Computed values

Compound	Space group	System	Functional	Remark	Result	experimental value
Au₃Cu₂Sn	R32, #155	-	DFT-PBEsol	without LO-TO splitting	highest zone-center phonon 216 cm-1	-
Ba4AsSe2Cl	P2/m	-	DSH	-	calculated band gap 1.7 eV	-
ordered Sn₀.₅Ge₀.₅	Pmm2, #25	-	DFT-PBEsol	-	calculated band gap 0.0 eV	-
B19 PtV	-	uniaxial strain ∥ [001]: +4.5%, transverse dimensions constant	PET-OMAD-S (machine-learned potential)	-	lowest optical phonon at the zone centre (negative if imaginary) 83.67 cm⁻¹	-
C₃TaTiW	P3m1, #156	-	HISS	-	density of states within about 0.2 eV of the Fermi level 0.248 states/eV per atom	-
cristobalite-type NOP	I2₁2₁2₁, #24	-	PET-MAD-S 1.6 (machine-learned potential)	-	lowest optical phonon at the zone centre (negative if imaginary) 221.1 cm⁻¹; mean lattice thermal conductivity at 300 K 53.36 W/(m K); mean lattice thermal conductivity at 300 K with a single isotope of each element 53.43 W/(m K)	-
AgAuPd₂Si₄Sr₂	C222, #21	-	DFT-HSE06	without LO-TO splitting	highest zone-center phonon 355 cm-1	-
NaPRb₂	P6₃/mmc, #194	ε_biax = -0.75% in the (0001) plane	DFT (LDA)	without LO-TO splitting	highest zone-center phonon 188 cm-1	-
AlAsInP	Pmm2, #25	ε_biax = -1.2% in the (010) plane	DFT-PBEsol	-	volume 24 Å³/atom	-
FeNi₂RuY₄	I4/mmm, #139	-	PET-OMat-S (machine-learned potential)	-	bulk modulus 72 GPa	-
CORu₂	R3m, #160	-	OFR2	-	volume 11 Å³/atom	-
wurtz-stannite CdCu₂S₄Si	-	uniaxial [010] strain of +1.5%	evGW@r2SCAN	doubtful: the differences between the cells may be largely numerical noise or rounding	calculated smallest direct gap 2.104 eV	unstrained CdCu2S4Si (orthorhombic, Pmn21): band gap = 2.45 eV